Computed values

1. orthorhombic Ta3WS8 (Imm2), +2.4% biaxial strain in the (010) plane, other dimensions held: DFT-LDA (remark: doubtful) density of states within about 0.4 eV of the Fermi level 0.520 states/eV per atom
2. orthorhombic Ga3AsSb2 (Imm2), on the lattice of In3AsSb2: GGA-PBEsol (remark: without LO-TO splitting) highest zone-center phonon 191 cm⁻¹